First-principles data

Calculations on In4Al3Sb7 (space group Cm) with r2SCAN meta-GGA yield a cell parameter a of 7.828 Å, a b-axis lattice constant of 4.520 Å and a c-axis length of 25.98 Å. Calculations on Cd substituting for Pd (site 2 of 5) in ScNbPd14 (space group P4/mmm) (1 in 28) with r2SCAN meta-GGA yield a cell parameter a of 5.586 Å, a c-axis length of 7.857 Å, a ⟨d⟩ from the doped site to its 12 NNs of 2.815 Å and a relative change in mean atomic volume of 0.678 %.